Calculations on trigonal ordered Cs0.5Rb0.5AuHg [P-3m1] with DFT-r2SCAN yield a (ρλ)_max (worst transport axis) of 54.7 ×10⁻¹⁶ Ω m².

With DFT-r2SCAN, we obtain for triclinic Au5Pd4Sc [P-1] a (ρλ)_max (worst transport axis) of 20.5 ×10⁻¹⁶ Ω m².

Calculations on rhombohedral Rh3Pr2Ge [R-3m] with DFT-r2SCAN yield a (ρλ)_max (worst transport axis) of 16.8 ×10⁻¹⁶ Ω m².

With DFT-r2SCAN, we obtain for monoclinic RhSr2Ge2 [C2/m] a (ρλ)_max (worst transport axis) of 70.9 ×10⁻¹⁶ Ω m².